Computed values

[LDA] ordered Ge0.5Si0.5O2 (space group C2), -1.6% biaxial strain in the (001) plane: longest distance from Si to its first shell of neighbours = 1.628 Å, strain normal to the (001) plane = 0.469 %
[WC] Mo2W3Nb (space group Amm2), +1.5% uniaxial strain along [010]: density of states within about 0.2 eV of the Fermi level = 0.451 states/eV per atom